With DFT-r2SCAN, we obtain for an In atom (neighbours O at 2.05, 2.14 and 2.16 Å; H at 1.91 Å; nearest metal Zn at 2.81 Å; 1.48 Å from the defect) at an O vacancy holding one H (charge 0; as H on metal; the missing O was bonded to 1 In, 1 Ga and 1 Zn; nearest metals In at 1.5 Å, Ga at 1.8 Å, Zn at 2.2 Å, Zn at 3.4 Å and Zn at 3.5 Å) in a-InGaZnO$_4$ at a low density of 5.24 g/cm³ (remark: not checked against measurements; a learned potential made the glass; this method's Ga and In couplings were 30 to 70% too small in two measured radicals; the isotropic part lacks core polarization; this form is never the stable one in HSE06) an isotropic hyperfine interaction with the indium-115 nucleus of 737 MHz, a ¹¹⁵In hyperfine coupling tensor principal component (smallest in magnitude) of 678 MHz, a ¹¹⁵In hyperfine interaction along the principal axis of second-strongest coupling of 693 MHz and an A$_{max}$(¹¹⁵In) (hyperfine principal value of largest magnitude) of 841 MHz.